First-principles data

hexagonal Al5 Mo1 [P6₃22], (101̄0) face, 8.5 Å thick
functional: r2SCAN meta-GGA
WF: 4.16 eV

o-zirconium ruthenium phosphide, (010) face, 3.9 Å thick
functional: DFT (PBEsol)
WF: 4.10 eV